{"formula": "FeCoGaAl", "sg": "No. 47", "xc": "r2SCAN meta-GGA", "σ_abs/V for a small spherical nanoparticle in water at λ = 400–700 nm [μm²/μm³]": 17, "σ_abs/V for a small spherical nanoparticle in water at λ = 700–1350 nm [μm²/μm³]": 6.2}
{"formula": "Sr₂MgCu₄Zn₃", "sg": "No. 115", "xc": "r2SCAN meta-GGA", "σ_abs/V for a small spherical nanoparticle in water at λ = 400–700 nm [μm²/μm³]": 29, "σ_abs/V for a small spherical nanoparticle in water at λ = 700–1350 nm [μm²/μm³]": 3.0}
{"formula": "SrMgRhCu", "sg": "No. 160", "xc": "r2SCAN meta-GGA", "σ_abs/V for a small spherical nanoparticle in water at λ = 400–700 nm [μm²/μm³]": 22, "σ_abs/V for a small spherical nanoparticle in water at λ = 700–1350 nm [μm²/μm³]": 7.6}
{"formula": "Mg₄Ir₂GaSi", "sg": "No. 187", "xc": "r2SCAN meta-GGA", "σ_abs/V for a small spherical nanoparticle in water at λ = 400–700 nm [μm²/μm³]": 16, "σ_abs/V for a small spherical nanoparticle in water at λ = 700–1350 nm [μm²/μm³]": 5.8}
{"formula": "L12 CoPt₃", "xc": "r2SCAN meta-GGA", "σ_abs/V for a small spherical nanoparticle in water at λ = 400–700 nm [μm²/μm³]": 11, "σ_abs/V for a small spherical nanoparticle in water at λ = 700–1350 nm [μm²/μm³]": 3.3}
{"formula": "Y₂Ir₄AlGe₃", "sg": "No. 115", "xc": "r2SCAN meta-GGA", "σ_abs/V for a small spherical nanoparticle in water at λ = 400–700 nm [μm²/μm³]": 17, "σ_abs/V for a small spherical nanoparticle in water at λ = 700–1350 nm [μm²/μm³]": 6.4}
{"formula": "Y₂PdPtGa₄", "sg": "No. 38", "xc": "r2SCAN meta-GGA", "σ_abs/V for a small spherical nanoparticle in water at λ = 400–700 nm [μm²/μm³]": 16, "σ_abs/V for a small spherical nanoparticle in water at λ = 700–1350 nm [μm²/μm³]": 5.8}
{"formula": "Y₄Zn₂In₅", "sg": "No. 10", "xc": "r2SCAN meta-GGA", "σ_abs/V for a small spherical nanoparticle in water at λ = 400–700 nm [μm²/μm³]": 16, "σ_abs/V for a small spherical nanoparticle in water at λ = 700–1350 nm [μm²/μm³]": 6.6}
{"formula": "BaAu₁₂Ga₆", "sg": "No. 166", "xc": "r2SCAN meta-GGA", "σ_abs/V for a small spherical nanoparticle in water at λ = 400–700 nm [μm²/μm³]": 19, "σ_abs/V for a small spherical nanoparticle in water at λ = 700–1350 nm [μm²/μm³]": 2.7}
{"formula": "Ti₂IrN", "sg": "No. 166", "xc": "r2SCAN meta-GGA", "σ_abs/V for a small spherical nanoparticle in water at λ = 400–700 nm [μm²/μm³]": 13, "σ_abs/V for a small spherical nanoparticle in water at λ = 700–1350 nm [μm²/μm³]": 3.9}
{"formula": "CaNi₂Al₂", "sg": "No. 129", "xc": "r2SCAN meta-GGA", "σ_abs/V for a small spherical nanoparticle in water at λ = 400–700 nm [μm²/μm³]": 24, "σ_abs/V for a small spherical nanoparticle in water at λ = 700–1350 nm [μm²/μm³]": 4.8}
{"formula": "Sc₈C₃O₄N", "sg": "No. 166", "xc": "r2SCAN meta-GGA", "σ_abs/V for a small spherical nanoparticle in water at λ = 400–700 nm [μm²/μm³]": 11, "σ_abs/V for a small spherical nanoparticle in water at λ = 700–1350 nm [μm²/μm³]": 14}